* Co<sub>3</sub>Fe (Pm-3m): EAM (force field) (remark: without LO-TO splitting) highest zone-center phonon 309 cm⁻¹
* MoO<sub>3</sub>Sr (Pm-3m), at 20 GPa: PBE+SOC volume 11.7 Å³ per atom
* Cs<sub>2</sub>F<sub>2</sub>H<sub>2</sub>Mg (I4/mmm), -1.5% uniaxial strain along [001]: HSE06@PBE calculated band gap 5.00 eV
* O<sub>4</sub>SiTi (F-43m), -1.5% biaxial strain in the (001) plane: DFT (PBE) (remark: without LO-TO splitting) highest zone-center phonon 1065 cm⁻¹
* trigonal NbW3TiN5 (P3m1, no. 156): MACE-MPA-0 (machine-learned potential) shear modulus (Hill average) 181.5 GPa, Young's modulus (Hill average) 474.2 GPa, elastic constant C11 680.8 GPa, elastic constant C12 297.4 GPa, elastic constant C13 233.3 GPa, elastic constant C33 791.0 GPa
* ordered Hg<sub>0.5</sub>Zn<sub>0.5</sub>Te (P-4m2): Stillinger-Weber (force field) volume 30.9 Å³ per atom
* MoReS<sub>4</sub> (R3m): revTPSS (remark: doubtful: it includes the strain energy of another functional's geometry) formation energy -0.55 eV per atom
* MnFePd (I4mm), +3.6% shear strain between [001] and [100]: DFT (PBE) density of states within about 0.4 eV of the Fermi level 1.152 states/eV per atom, energy relative to the unstrained cell 5.319 meV/atom, shear stress 3.595 GPa
* trigonal Na2CoNiO4 (P-3m1, no. 164): DFT (r2SCAN) magnetic moment 0.54 μB per atom
* CGeSe<sub>4</sub> (Cc): PW91 volume 27.8 Å³ per atom
* Ta5Nb (P2/m), +2.4% uniaxial strain along [001], other dimensions held: revPBE density of states at the Fermi level 1.282 states/eV per atom
* Fe (I4/mmm): WC+SOC density of states within about 0.4 eV of the Fermi level 1.304 states/eV per atom, largest spin moment on one atom 1.517 μB; vs experiment: Fe (γ (fcc)): ordered moment = 0.7 μB (for Fe, precipitates in fcc copper, 1.5-4.6 K, neutron diffraction)